Calculated properties

crystal  symmetry  case  theory  result
Hg4CdTeSe4  R3m, No. 160  -  r2SCAN+rVV10  shear modulus 12 GPa; Young's modulus 34 GPa
(112) Nd5Ni2Sb surface  I4/mcm, No. 140  spin-restricted  r2SCAN  work function 2.7 eV
(001) TaMnPt2 surface  P4/mmm, No. 123  sites: 1  RPA, on RPBE's structures  adsorption energy of H in the RPA 0.04 eV
(110) PbCl2 surface  Fm-3m, No. 225  atoms: as cut  r2SCAN+rVV10  semilocal ionisation energy 6.58 eV; semilocal electron affinity 2.83 eV